First-principles data

At the DD-PBE0 level, F on O's site in amorphous In-Ga-Zn oxide (In:Ga:Zn = 3:2:1) (mean over sites) (remark: a learned potential made the glass; not checked against measurements; some of the neutral vacancies are shallow in r2SCAN, and may ionise in a larger cell) shows a Fermi level, counted upwards from the conduction band minimum, at which the ion takes two electrons and parts into a neutral O vacancy and a distant ion (charge +1) of 0.35 eV.
At the HISS level, Cl on O's site in amorphous In-Ga-Zn oxide (In:Ga:Zn = 2:1:1) (at an O site originally bonded to In at 2.10 Å, In at 2.17 Å, In at 2.19 Å, In at 2.38 Å) (remark: a learned potential made the glass; not checked against measurements; one site in one model; may include the glass's own relaxation) shows a Fermi level, counted upwards from the conduction band minimum, at which the ion takes two electrons and parts into a neutral O vacancy and a distant ion (charge +1) of 0.42 eV.
At the hybrid DFT (HSE06) level, a single Cl-for-O substitution in an amorphous InGaZnO4 model obtained by cooling at 3 K ps⁻¹ (O site, defect-free cell: d(O–Zn) = 2.02, 2.10 Å, d(O–In) = 2.07, 2.12 Å) (remark: a learned potential made the glass; not checked against measurements; one site in one model; includes a lasting rearrangement of the glass) shows a Fermi level, counted upwards from the conduction band minimum, at which the ion takes two electrons and parts into a neutral O vacancy and a distant ion (charge +1) of 0.36 eV.
According to hybrid DFT (HSE06), F on O's site in amorphous In-Ga oxide (In:Ga = 3:1) (at an O site originally bonded to Ga at 1.84 Å, Ga at 1.88 Å, In at 2.18 Å) (remark: a learned potential made the glass; not checked against measurements; one site in one model) has a Fermi level, counted upwards from the conduction band minimum, at which the ion takes two electrons and parts into a neutral O vacancy and a distant ion (charge +1) of 0.86 eV.